Calculated properties

Ni(CH3C(O)CC(CH3)O)(acac) adsorbed on Al/Ni-terminated NiAl(110) (acac: acetylacetonate) was studied in rev-vdW-DF2, where its net atoms-in-molecules (AIM) charge of the adsorbate equals -2.12 e, its adsorption-induced work function change at a coverage of one adsorbate per 1.64 nm² equals -1.04 eV and its top harmonic vibrational frequency of the adsorbed species equals 3099 cm⁻¹.
thermal AB-cycle ALD of NiSi2 (A = Ni(CO)4, B = SiH2Cl2) on Si-terminated NiSi2(111) (doses: 10 Pa for 2 s then 100 Pa for 10 s, with 5 s purges) was studied in a mean-field microkinetic model on RPBE//rev-vdW-DF2 (worse than guessing on published processes) (remark: this model missed its lab check; growth from the precursor alone may be false; the model has no sink for the precursor's carbon, so any that stays limits growth; saturation is unsure, as dense layers rebuild the surface; no growth of NiSi2; that may be false, as this functional puts deposition too far uphill), where its net areal density of Ni atoms added per cycle at 100 °C equals 0.00 atoms/nm², its net areal density of Si atoms added per cycle at 100 °C equals 0.00 atoms/nm², its net areal density of Ni atoms added per cycle at 200 °C equals 0.00 atoms/nm², its net areal density of Si atoms added per cycle at 200 °C equals 0.00 atoms/nm², its net areal density of Ni atoms added per cycle at 300 °C equals 0.00 atoms/nm² and its net areal density of Si atoms added per cycle at 300 °C equals 0.00 atoms/nm².
the splitting of surface-bound NH2N into surface-bound NH2 and one nitrogen adatom on the hafnium/nitrogen-terminated (100) face of HfN was studied in rev-vdW-DF2 (remark: not checked against measurements; the program warned about an electronic state), where its ΔE of reaction with adsorbates at infinite separation equals -0.97 eV.
An ordered monolayer of the thiol C12H10S (R-SH → RS* + H*, R = biphenyl-4-yl, H* on a surface anion) on bare monoclinic HfO2(-111) (2.29 molecules per nm², 1 per cell) was studied in BEEF-vdW on rev-vdW-DF2 geometries (remark: this kind of calculation missed its lab check; such changes were mostly too negative), where its work function change upon coating (vacuum level shift, no band bending) equals -0.59 eV.